DFT results

Crystal	Symmetry	System	Theory	Remark	Result
wurtzite AlN	-	zinc–titanium defect pair (Zn_Al–Ti_Al), charge -1, spin 1/2, about Cs symmetry, nucleus: Al with 4 N at 1.85 to 1.90 Å, 3.19 Å from the atom with the most spin, mean of 2 alike	DFT-HSE06	-	net spin within the atom's Voronoi cell 0.004 electrons; s contribution to the site's PAW-sphere spin magnetisation 0.001 electrons; p contribution to the site's PAW-sphere spin magnetisation 0.002 electrons
monoclinic ZrO2	P21/c	F on O's site next to Nb on Zr's site, charge 0, spin 1, on the O site with 3 Zr at a mean 2.09 Å, about C1 symmetry, nucleus: Zr with 7 O at 2.06 to 2.27 Å, 3.38 Å from the atom with the most spin	DFT-HSE06	-	net spin within the atom's Voronoi cell 0.009 electrons; s contribution to the site's PAW-sphere spin magnetisation 0.002 electrons; d contribution to the site's PAW-sphere spin magnetisation 0.006 electrons
4H-SiC	-	complex of a carbon vacancy and substitutional vanadium on the silicon site, 4H polytype, charge 0, spin 1/2, on the hexagonal site of C and the hexagonal site of Si, about Cs symmetry, nucleus: Si with 4 C at 1.87 to 1.89 Å, 5.17 Å from the atom with the most spin, mean of 2 alike	r²SCAN on HSE06 geometries	-	net spin within the atom's Voronoi cell -0.007 electrons
ordered Hf0.5Zr0.5O2	Pc, No. 7	fluorine–carbon defect pair (F_O–C_O), polar orthorhombic phase, Hf and Zr in alternate (001) planes, charge 0, spin 1/2, on the O site with 1 Hf and 2 Zr at a mean 2.11 Å and the O site with 2 Hf and 2 Zr at a mean 2.19 Å, about C1 symmetry, nucleus: Hf with 6 O at 2.07 to 2.31 Å and 1 C at 2.26 Å, 2.26 Å from the atom with the most spin	DFT-HSE06	this charge is never the stable one	net spin within the atom's Voronoi cell 0.048 electrons; s contribution to the site's PAW-sphere spin magnetisation 0.002 electrons; p contribution to the site's PAW-sphere spin magnetisation 0.007 electrons; d contribution to the site's PAW-sphere spin magnetisation 0.032 electrons
monoclinic HfO2	P21/c	In on Hf's site next to Sc on Hf's site, charge -1, spin 1/2, about C1 symmetry, nucleus: Sc with 7 O at 2.09 to 2.26 Å, part of the defect, 2.1 Å from the atom with the most spin	DFT-HSE06	a lower, rearranged state exists	net spin within the atom's Voronoi cell -0.014 electrons; s contribution to the site's PAW-sphere spin magnetisation -0.002 electrons; p contribution to the site's PAW-sphere spin magnetisation -0.003 electrons; d contribution to the site's PAW-sphere spin magnetisation -0.014 electrons
diamond cubic Si	Fd-3m	Ge on Si's site next to Se on Si's site, charge +1, spin 1/2, about C3v symmetry, nucleus: Si with 3 Si at 2.34 to 2.35 Å and 1 Se at 2.51 Å, 4.21 Å from the atom with the most spin, mean of 3 alike	r²SCAN on HSE06 geometries	probably depends on the cell's size	net spin within the atom's Voronoi cell 0.105 electrons
hexagonal La2O3	P-3m1, No. 164	vacancy–yttrium defect pair (V_O–Y_La), charge +1, spin 1/2, on the O site with 6 La at a mean 2.73 Å, about Cs symmetry, nucleus: La with 6 O at 2.30 to 2.72 Å, with the most spin, mean of 2 alike	r²SCAN on HSE06 geometries	-	net spin within the atom's Voronoi cell 0.127 electrons
zinc-blende GaP	-	substitutional arsenic on the gallium site (As_Ga), charge -1, spin 1/2, about C3v symmetry, nucleus: P with 3 Ga at 2.33 to 2.35 Å and 1 As at 2.42 Å, 2.42 Å from the atom with the most spin, mean of 3 alike	r²SCAN on HSE06 geometries	-	net spin within the atom's Voronoi cell 0.126 electrons
alpha-Al2O3	R-3c	Pd on Al's site, charge 0, spin 1/2, about C1 symmetry, nucleus: Pd with 6 O at 1.98 to 2.14 Å, part of the defect and with the most spin	PBEsol on HSE06 geometries	-	net spin within the atom's Voronoi cell 0.562 electrons
C-type Y2O3	-	hafnium–calcium defect pair (Hf_Y–Ca_Y), charge -1, spin 1/2, on the Y site with 6 O at a mean 2.28 Å and the Y site with 6 O at a mean 2.28 Å, about C1 symmetry, nucleus: Y with 6 O at 2.27 to 2.35 Å, with the most spin	r²SCAN on HSE06 geometries	-	net spin within the atom's Voronoi cell 0.175 electrons
diamond-cubic Ge	Fd-3m	Fe on Ge's site, at the measured lattice, charge -2, spin 2, about D2d symmetry, nucleus: Ge with 1 Fe at 2.40 Å and 3 Ge at 2.44 to 2.45 Å, 2.4 Å from the atom with the most spin, mean of 4 alike	PBEsol on HSE06 geometries	another electronic state than HSE06's	net spin within the atom's Voronoi cell 0.043 electrons
quartz (SiO2)	P3221, No. 154	hafnium–germanium defect pair (Hf_Si–Ge_Si), charge -1, spin 1/2, about C1 symmetry, nucleus: Si with 4 O at 1.59 to 1.64 Å, 3.08 Å from the atom with the most spin	PBEsol on HSE06 geometries	a lower, rearranged state exists	net spin within the atom's Voronoi cell 0.010 electrons